formula & symmetry & case & method & remark & result \\
\hline
B2 PdCu & - & - & DFT-r2SCAN & - & density 10.67 g/cm³; energy above competing phases -15 meV/atom; cohesive energy 4.12 eV/atom; states at Fermi level 0.55 per eV per atom \\
Ti2Ni-type Hf$_2$Co & - & - & DFT (LDA) & - & formation energy -0.31 eV per atom \\
Mg$_2$VO$_3$ & C2/m, No. 12 & start: HSE06 & G0W0 from HSE06 & - & band gap by G0W0 from HSE06 4.17 eV; least direct gap within one spin by G0W0 from HSE06 4.20 eV; splitting of the conduction edge between the spins by G0W0 from HSE06 0.00 eV; splitting of the valence edge between the spins by G0W0 from HSE06 0.00 eV \\
Ba(BrO$_3$)$_2$ & Fdd2, No. 43 & - & diffusion Monte Carlo on cohesion (with LDA's fixed nodes) & - & cohesive energy by diffusion Monte Carlo 2.98 eV per atom \\
Zn$_2$SnS$_4$ & I$\bar{4}$2m, No. 121 & - & DFT-HSE06 & - & calculated least direct gap 2.89 eV; density 3.90 g/cm³; energy above competing phases 36 meV/atom \\
Sr6Ni & Pnma & - & DFT-r2SCAN & - & volume 48.5 Å³ per atom \\
YFe$_2$Si$_2$ & I4/mmm, No. 139 & (105) slab & DFT-r2SCAN & - & work function 3.70 eV \\
Li$_4$Ca$_3$Si$_2$N$_6$ & C2/m, No. 12 & (111) slab & DFT-r2SCAN & - & surface energy 1.16 J/m² \\
CrMnSi2 & P21 & (210) surface & DFT-r2SCAN & - & surface energy 2.01 J/m² \\
CsBrO$_4$ & I4$_1$/amd, No. 141 & - & AFQMC on cohesion (against r²SCAN+rVV10) & - & correction by AFQMC to the cohesive energy -0.11 eV per atom \\
cubic perovskite KPaO$_3$ & - & - & DFT-r2SCAN & - & density 6.39 g/cm³; energy above competing phases -63 meV/atom; cohesive energy 6.52 eV/atom \\
jervisite (NaScSi$_2$O$_6$) & - & - & DFT-r2SCAN & - & shear modulus 64 GPa; Young's modulus 162 GPa \\
NiSiO$_3$ & C2/c, No. 15 & - & spin-polarised G0W0 from HSE06 & - & margin from the conduction edge up to the lowest empty d level by G0W0 from HSE06 0.00 eV \\
chalcopyrite ZnSnP2 & I-42d & (001) surface & DFT-r2SCAN & may be polar & surface energy 1.06 J/m² \\
LiScGe & P4/nmm, No. 129 & - & DFT-r2SCAN & - & formation energy -0.69 eV per atom \\
MnCoAl$_5$ & P4/mmm, No. 123 & - & DFT-PBEsol & - & bulk modulus 109 GPa \\